Simulation summary

Within optB88-vdW//rev-vdW-DF2, the elementary step CH$_2$C(O)CHC(CH$_2$)O* → CH$_2$C(O)CHC(CH)O* + H* on CO-covered Ru(0001) with 3.9 preadsorbed CO per nm² (supercell area of 1.02 nm²) (remark: not checked against measurements) is found to have a ΔE$_{rxn}$ (species adsorbed separately) of 0.47 eV.

Within RPBE, A15 Mo3Al (Pm-3n) (remark: not checked against measurements) is found to have a squared free-carrier (Drude) plasma energy of 16.0 eV².

Within ωB97M-V//ωB97X-D3(BJ), the dissociation of SnCl$_2$(NH$_2$) into SnCl(NH$_2$) and Cl in the gas phase (remark: not checked against measurements) is found to have a bond strength (BDE, 0 K) of 1.93 eV.

Within rev-vdW-DF2, the band of the torsion of NH2 bonded to N (mixed with the skeletal bend at Mo bonded to four F and two N; one mode per cell) at the reacting site after the step N-MoF5* + N2H4 → N-MoF4(NHNH2)* + HF (earlier: MoF6 binds at N-H and loses F as HF; one surface proton had also moved) on β-Si$_3$N$_4$(0001) (NH$_2$: 6.0 nm⁻², NH: 6.0 nm⁻²) (1.5 nm² surface cell) (remark: not checked against measurements; the product may have lower forms; less sure, as it couples to atoms that were held) is found to have an out-of-plane IR intensity per cell of 0.3 km/mol.

Within ωB97M-V//ωB97X-D3(BJ), gaseous Cr(CO)4⁻ (doublet, anion of: tetracarbonylchromium) is found to have a quartet-state electronic energy with respect to the doublet state of 0.25 eV.

Within r2SCAN+rVV10, W(CO)$_6$ on θ = 0.5 ML O (threefold hollows, 2×1) on Mo(110) (non-dissociative adsorption, θ = 0.89 nm⁻²) (remark: at best metastable, as a reacted form is lower in r2SCAN+rVV10) is found to have a shortest bond length between an O atom of the adsorbate and an Mo atom of the surface of 2.17 Å, a shortest bond length between an C atom of the adsorbate and an Mo atom of the surface of 2.04 Å, a largest change in W-C bond length on adsorption of 0.195 Å and a largest change in C-O bond length on adsorption of 0.154 Å.

A Si atom (bonded to 3 O at 1.61 to 1.65 Å and 1 N at 1.74 Å; 2.2 Å from the defect's centre; 1.1 Å into the amorphous SiO2 from the interface at the N face (000-1) of GaN) at interstitial H (charge +1; 2.4 Å into the amorphous SiO2 from the interface at the N face (000-1) of GaN) in a stack of SiO2 on the polar faces of GaN was studied in r2SCAN ΔSCF on HSE06 geometries (remark: atoms' shifts narrowly missed their lab check; one small model of the interface; the frozen core made Si's shifts 12% too large in test molecules), where its Si 2p core-electron binding energy shift (ΔCEBE), zeroed at the interior average of the amorphous SiO$_2$ film without the defect equals 0.59 eV.

Within HSE06, near-interface trivalent silicon (two Si back bonds, one O back bond), HfO$_2$ on Si(001) (0.4 Å into the Si from interface 1, the upper (001) face of Si against HfO2, total charge +1, reaction: Si-H + H on an anion → bare Si + H2) (remark: one path at one site in one model; the end was held apart, and is no minimum; this method missed its lab check) is found to have a final-state energy minus the summed energies of the lone neutral dangling bond, gas-phase H$_2$ and a hole at the Si valence band edge of -0.19 eV.

Within PBEsol ΔSCF on r2SCAN geometries, the $\mathrm{As_{Si}}$–$\mathrm{N_{i}}$ center in 4H-silicon carbide (4H polytype, charge 0, on the Si site with 4 C at 1.89 to 1.90 Å, atom: N with 1 C at 1.42 Å and 3 Si at 1.65 to 2.02 Å, part of the defect) (remark: such values missed their lab check) is found to have a ΔE$_B$(N 1s) relative to N_C (q = +1) of -2.30 eV.

Within RPBE, W on Ir(111) in pseudomorphic registry (remark: the same calculation in r2SCAN+rVV10 missed its lab check on wetting) is found to have an incremental formation energy per atom of layer 1 vs. unstrained bulk metal (negative values indicate wetting) of 0.21 eV, an incremental formation energy per atom of layer 2 vs. unstrained bulk metal of 0.35 eV, an incremental formation energy per atom of layer 3 vs. unstrained bulk metal of 0.44 eV, a first-monolayer wetting energy per unit area relative to the bulk metal (negative = wetting) of 0.52 J/m^2, a mean adatom binding energy in the first ML, gas-phase atom reference (positive = bound) of 7.44 eV and an energy per atom for the first ML to go subsurface, under the outermost substrate layer of -0.99 eV.

A Zn atom (with a share of the trapped electrons; neighbours O at 1.99, 2.05, 2.15 and 2.20 Å; nearest metal Ga at 2.40 Å; 3.17 Å from the defect) at an O vacancy holding one H (charge -1; as H on metal; the missing O was bonded to 3 Ga; nearest metals Ga at 1.8 Å, Ga at 2.2 Å, Ga at 2.4 Å, Ga at 2.8 Å and Zn at 3.2 Å) in amorphous indium gallium zinc oxide with an atomic ratio of In:Ga:Zn = 1:4:1 was studied in HSE06 ΔSCF on r2SCAN geometries (remark: not checked against measurements; a learned potential made the glass; it may ionize in a larger cell; metals trap two of the electrons, and in HSE06 such forms are almost never as stable as charge +1; without the cell's charged background, about 0.2 eV higher per unit of positive charge), where its E$_B$(Zn 2p) − ⟨E$_B$(Zn 2p, defect-free film)⟩ equals -0.59 eV.

Within HSE06 + one-dimensional multiphonon theory, the $\mathrm{Mo_{Hf}}$ defect in monoclinic hafnia (#14) (μ$_{tot}$(q = -3) = 1 μB, μ$_{tot}$(q = -4) = 0 μB, q = -3 in a metastable atomic configuration) (remark: one charge is never the lowest (negative U); the repulsion is overstated; such values missed their lab check badly, and real capture can be far faster) is found to have a direct nonradiative multiphonon electron capture cross section at T = 300 K, initial charge state -3 of 4.6e-23 cm², a direct nonradiative multiphonon electron capture cross section at T = 450 K, initial charge state -3 of 1.2e-21 cm², a C$_n$ (300 K, direct multiphonon capture, defect charge q = -3 before capture) of 4.3e-16 cm³/s and an activation energy of the electron capture cross-section near 300 K, charge state -3 of 0.23 eV.

Within transition-state theory on PBE0-D3(BJ), the gas-phase reaction AlEt3 + H2O → AlEt2(OH) + C2H6 (remark: not checked against measurements; the reactants first form a complex; the barrier from the reactants' complex may be much higher) is found to have a log10 of the pseudo-first-order rate constant in s⁻¹ at 100 Pa of co-reactant and 200 °C of 4.6, a log10 of the pseudo-first-order rate constant in s⁻¹ at 100 Pa of co-reactant and 300 °C of 4.2 and a log10 of the pseudo-first-order rate constant in s⁻¹ at 100 Pa of co-reactant and 400 °C of 4.0.

Within RPBE, aluminum oxide (#167) (corundum-type, under pure shear stress along [01$\bar{1}$$\bar{1}$] on (01$\bar{1}$2)) is found to have a Cauchy shear stress at 21% shear strain of 30.0 GPa, a Cauchy shear stress at 24.5% shear strain of 32.1 GPa and a Cauchy shear stress at 25.4% shear strain of 32.1 GPa.

The initial uptake of tricarbonyl(trimethylenemethane)ruthenium after the inhibitor aniline (100 Pa; a full layer wherever it stays) on bare Ru(0001) versus AlN(0001), with NH2 on three in four of the top Al atoms and NH3 on the rest (precursor at 10 Pa) was studied in transition-state theory on rev-vdW-DF2//r2SCAN+rVV10 (no better than guessing on published processes) (remark: this method missed its lab check on sticking probabilities; first steps on ideal surfaces, not a film's selectivity; this approach missed its lab check on selectivity; uptake on AlN may be too low; uptake on Ru(0001) may be too high), where its base-10 logarithm of the uptake rate on Ru(0001) relative to AlN at 150 °C equals 20.4, its base-10 logarithm of the uptake rate on Ru(0001) relative to AlN at 250 °C equals 17.3 and its base-10 logarithm of the uptake rate on Ru(0001) relative to AlN at 350 °C equals 15.1.

the reaction SiH2I2* → SiHI2* + H* on tetragonal MoSi2(112) was studied in non-spin-polarized r2SCAN+rVV10//rev-vdW-DF2 (remark: the same calculation in rev-vdW-DF2 missed its lab check; these minima needn't be the lowest), where its intrinsic forward barrier from the minimum immediately before the transition state equals 0.207 eV and its barrier of the reverse reaction from the nearest minimum on the product side of the transition state equals 1.117 eV.